First-principles data

Compound & Space group & Method & Calculated smallest direct gap [eV] & Calculated electronic band gap Eg with SOC included [eV] & expt. \\
\hline
AcBrO2Pb & I4mm & r2SCAN+rVV10 & 3.42 & 2.77 & - \\
Bi2O9SrTa2 & Aea2 & r2SCAN & 2.87 & 2.84 & Bi2O9SrTa2 (Cmc21): band gap = 3.94 eV (photoconductivity) \\